Measurements on Li2B4O7 (I41cd) find a C11 of 128.4 GPa (single crystal, 298 K), a C12 of 8.9 GPa (single crystal, 298 K, plate resonance) and a C13 of 30 GPa (single crystal). r²SCANh predicts that Li2B4O7 in I41cd has a modulus of elasticity in shear (isotropic) of 46.4 GPa, a polycrystalline Young's modulus E of 102 GPa, an orientation-averaged Poisson's ratio of 0.0946, an elastic constant C11 of 134 GPa, an elastic constant C12 of -1.7 GPa and an elastic constant C13 of 25.0 GPa.
As measured, YbP (Fm-3m) has a C11 of 270.3 GPa (NaCl structure, single crystal, Brillouin scattering) and a C12 of 150.4 GPa (NaCl structure, single crystal, Brillouin scattering). LDA gives NaCl-type YbP a modulus of elasticity in shear (isotropic) of 47.2 GPa, a polycrystalline Young's modulus E of 118 GPa, an orientation-averaged Poisson's ratio of 0.250, an elastic constant C11 of 209 GPa, an elastic constant C12 of 13.2 GPa and an elastic constant C13 of 13.2 GPa.